Calculated properties

Compound, Case, Theory, Remark, Log10 of the uptake rate on Si3N4 over that on SiO2 (150 °C), Log10 of the uptake rate on Si3N4 over that on SiO2 (250 °C)
a-Si3N4 [4.3 NH2 + 4.3 NH per nm²] in comparison with a-SiO2 [4.1 OH per nm²], "initial uptake of tricarbonyl(trimethylenemethane)ruthenium after the inhibitor acetic acid (100 Pa; a full layer wherever it stays), p_precursor = 10 Pa", transition-state theory on r2SCAN+rVV10 (no better than guessing on published processes), "this method missed its lab check on sticking probabilities; first steps on ideal surfaces, not a film's selectivity; one patch of a glass that a learned potential made; the reference surface relaxed to a lower form; the slab has a lower form; this approach missed its lab check on selectivity; uptake on Si3N4 is rough; uptake on SiO2 may be too high", 0.2, 0.5